Calculated properties

Formula	Symmetry	System	Method	Remark	Theoretical VBM–CBM gap [eV]	measured
SeOCl₂	P2₁/m, #11	-	optB86b-vdW	-	2.61	-
SnInNaF₆	P312, #149	-0.5% biaxial strain in the (0001) plane	HSE06 hybrid DFT	-	4.43	-
Mo₂Ta₂CN₃	Pm, #6	-	r2SCAN meta-GGA	-	0.00	-
AgCs₅Br₄	I4/mmm, #139	-	GW (G0W0@r²SCAN)	-	3.63	-
LaHCl₂	P6₃/mmc, #194	-	HSE06+D3(BJ)	-	5.67	-
TiSi₂C₃	P6₃mc, #186	+1% uniaxial strain along [0001]	ωB97X	-	6.23	-
Li₈SF₆	R3̄, #148	-	r2SCAN meta-GGA	-	5.59	-
ordered In₀.₂₅Al₀.₇₅N	R3m, #160	+3.6% biaxial strain in the (0001) plane	HSE06 hybrid DFT	-	2.54	-
2H-WTe₂	-	+2.4% biaxial strain in the (0001) plane	GW (G0W0@HSE06)	-	0.97	WTe2 (1T', 6-layer polytype): band gap 0.06 eV (quantum spin Hall monolayer on bilayer graphene/6H-SiC, scanning tunneling spectroscopy)
Sr2Ag3In	Cm	-	HSEsol+SOC	-	0.00	-
W₂TiTa	P2/m, #10	-	PBEsol+DMFT	-	0.00	-
marcasite-type FeSe2	Pnnm	at 8 GPa	HSE06 hybrid DFT	doubtful: the k-points may have missed a band edge, or a crossing of bands	1.64	FeSe2 (Pnnm) at ambient pressure: band gap 0.9 eV